formula; symmetry; system; theory; result
Ni7Pt2; C2/m; -; DFT (r2SCAN); "density 12.52 g/cm³; energy above competing phases 13 meV/atom; cohesive energy 4.95 eV/atom; states at Fermi level 0.84 per eV per atom"
orthorhombic HfN₃Ta; Ibca; neutral v(N) center, N-rich; DFT (r2SCAN); formation energy 2.78 eV
monoclinic O₁₁P₂W₂; P2₁/c; element: O; r2SCAN+U; energy of a vacancy of O in a face 3.36 eV
EuAg7GaSn3Te4Se8; P1; -; r2SCAN+rVV10; formation energy -0.38 eV/atom
tetragonal BeMgN₄PY; I-4; -; PBEsol, at the ground state's structure; estimated depth of Ce³⁺'s 5d level below the conduction band 0.74 eV
Cd2ZnBeTe4; Pc; -; DFT (PBEsol); "density 5.79 g/cm³; energy above competing phases 13 meV/atom"
trigonal MoNiPS₂; P3m1; -; DFT (r2SCAN); "shear modulus 24 GPa; Young's modulus 60 GPa"
orthorhombic Hg₂IrTe₃₆Zn₃₃; Pmm2; -; DFT (r2SCAN); "density 5.88 g/cm³; energy above competing phases 32 meV/atom; cohesive energy 2.43 eV/atom"
hexagonal BiSSbSe₂; P-6m2; -; r2SCAN+D4; net magnetic moment 0.00 μB/atom
rhombohedral BiHg₂K₁₂Te₅; R-3m; -; r2SCAN+rVV10; "shear modulus 8 GPa; Young's modulus 20 GPa"
tetragonal Ca₃Cu₄N₄Sr; P-42m; -; DFT (r2SCAN); volume 15.7 Å³/atom
orthorhombic B₃ReTi; Cmcm; (101) face; DFT (PBEsol); work function 4.61 eV